DFT results

o-phosphoric anhydride
functional: DFT-r2SCAN
strongest infrared line: 904 cm-1
strongest infrared line's intensity: 1279 km/mol
total infrared intensity: 5316 km/mol
highest polar longitudinal frequency: 1410 cm-1